When Sr2MgRh4As3 (space group #115) is calculated with r²SCAN, the bare Drude plasma energy is 3.29 eV, the lowest-energy plasmon is 14.35 eV, the absorptance averaged over the solar spectrum in the opaque limit is 45 %, the VLT (10 nm film) is 30 %, the spectral width of the indefinite-permittivity range is 0.00 eV and the average interband ε₂ between 800 and 2500 nm is 32.